formula	symmetry	system	functional	remark	electron effective mass [m0]	experiment
YGa2AlN4	R3m	-	r2SCAN+SOC	-	0.39	-
Ba2CaTi3O9	Cmmm	-	r²SCAN	-	0.62	-
BaSrTi2O6	I4mm	-	DFT-LDA	doubtful	0.53	-
SiO2	Imma	-	revPBE+D3(BJ)	-	0.61	SiO2 (amorphous): electron mass 0.5 m_e (film, tunnelling effective mass, thermally grown thin oxide, Fowler-Nordheim tunnelling)
InGa3Al2As6	Cm	-	GGA-PBEsol	-	0.05	-
MnMg2S3	I-4m2	-	GGA-PBEsol	doubtful	2.25	-
ordered Ga0.5Al0.5Sb	P3m1	+0.75% uniaxial deformation along [11-20]	GGA-PBEsol	doubtful: the gap is so narrow that the bands may be inverted	0.04	-
Na6S5O	P31m	-	RPBE	-	0.37	-
MgZnSi2N4	P21	-1.5% uniaxial deformation along [001]	GGA-PBE	-	0.35	-
Ga2AlPAs2	I-4m2	-2.4% biaxial strain in the (100) plane	GGA-PBEsol	-	0.35	-
cubic perovskite CsCdCl3	-	-	GGA-PBE	-	0.25	-
GeSiN2O	Cm	-1% isotropic strain within the (001) plane	GGA-PBEsol	-	0.45	-
Ba3SnTi2O9	P4/mmm	-	GGA-PBEsol	-	0.62	-
InLiP2O6	C2	-	PBE+D3(BJ)	-	0.67	-
K2Te	Fm-3m	-	TASK	-	0.39	-
Pb2HfTiO6	I4mm	-	GGA-PBEsol	doubtful	0.86	-